Simulation summary

At the HSE12 level, Ca2Tl3Al (space group Cm) shows a computed band gap of 0.00 eV.
According to v2-sregTM, monoclinic Mg5CaSe6 (space group C2/m) (under an applied pressure of 2 GPa) has a computed band gap of 2.57 eV.
According to DD-r²SCANH, Ba2HfS2Se2 (space group I4/mmm) (+2.4% biaxial strain in the (001) plane) has a computed band gap of 1.80 eV.
According to HSEsol, monoclinic CrTa5 (space group C2/m) (-1% [001] uniaxial strain) has a computed band gap of 0.00 eV.
At the HSE06 hybrid DFT level, dolomite-type MgCdC2O6 shows a computed band gap of 5.60 eV.
At the HSE06 hybrid DFT level, hexagonal RbICl2 (space group P6_3/mmc) (at the lattice parameters of KICl2) shows a computed band gap of 3.35 eV.
According to r²SCAN+D3(BJ), SbAs3S2Se4 (space group Cm) has a computed band gap of 0.80 eV.
According to HSE06 hybrid DFT, hexagonal TiSi (space group P6_3/mmc) has a computed band gap of 0.00 eV. Experiment gives TiSi (Pnma) a band gap of 0 eV (metallic, no gap).
At the HSE06 hybrid DFT level, trigonal Zn2Pd2MgSr (space group P-3m1) shows a computed band gap of 0.00 eV.
According to r2SCAN meta-GGA, tetragonal CuRhLa2C (space group P4/mmm) (at the lattice parameters of La2RhAuC) has a computed band gap of 0.00 eV.
At the r2SCAN meta-GGA level, ZrTiPt2Si2 (space group P-4m2) shows a computed band gap of 1.21 eV.
At the HSE06 hybrid DFT level, orthorhombic Ag3Sb (space group Pmmn) (+0.75% (010) biaxial strain) shows a computed band gap of 0.00 eV. Experimentally, unstrained Ag3Sb (phase not stated) has a band gap of 0 eV (metallic, no gap).
According to DFT (PBEsol), monoclinic Al4GaInPd4 (space group C2/m) (uniaxial [001] strain of -3%, laterally clamped) has a computed band gap of 0.00 eV.
According to r²SCANh, rhombohedral CsClF2 (space group R-3m) has a computed band gap of 5.09 eV.
At the HSE06 hybrid DFT level, orthorhombic SeO2 (space group Fdd2) shows a computed band gap of 3.97 eV.
According to optB88-vdW, Sb2O3 (space group P-1) has a computed band gap of 3.07 eV. Experiment gives Sb2O3 (phase not stated) a band gap of 4.2 eV.
At the HSE06+D3(BJ) level, hexagonal MoRe2S4Se2 (space group P-6m2) shows a computed band gap of 0.00 eV.
According to HISS, trigonal CuLaS2 (space group P3m1) (under +2.25% shear between [0001] and [1-100]) has a computed band gap of 3.08 eV.
According to HSE06+D3(BJ), triclinic InHSe (space group P-1) has a computed band gap of 2.26 eV.
According to v2-sregTM, Ca4AsSbO (space group I4mm) (+1.6% biaxial strain in the (100) plane) has a computed band gap of 1.25 eV.
According to BEEF-vdW, anti-ThCr2Si2-type BiGd2O2 (+1% [001] uniaxial strain) has a computed band gap of 0.00 eV.
According to HSE06 hybrid DFT, Ag2WTe4 (space group I-42m) has a computed band gap of 0.98 eV.
According to DFT-LDA, KNa2BiBr6 (space group R3) (+1.6% biaxial strain in the (0001) plane, other dimensions held) has a computed band gap of 3.37 eV.
At the DFT-LDA level, rhombohedral FeInB2O6 (space group R-3) (remark: not the ground state) shows a computed band gap of 0.50 eV.